Calculated properties

| Formula | Case | Functional | Remark | Result |
|---|---|---|---|---|
| gas-phase dissociative electron attachment e⁻ + Si(OH)2(OMe)2 → Si(OH)2(OMe) + OCH3⁻ | - | B2GP-PLYP-D3(BJ)//ωB97X-D3(BJ) | not checked against measurements | thermochemical onset at 0 K 3.80 eV |
| 4H-SiC(0001), with one H on each top Si atom | reaction RuO4 → RuO3(H)* + O(H)* (in which its Ru-O bond parts, with what it took from the surface in brackets), 0.98 nm² cell | r²SCAN+rVV10 | this method missed its lab check on barriers; on the hexagonally stacked one of this polytype's two terraces | activation energy Ea referenced to the adsorbed state 0.50 eV; ΔE‡ relative to the separated reactants 0.22 eV; max ΔE‡ from a minimum on the path 1.80 eV |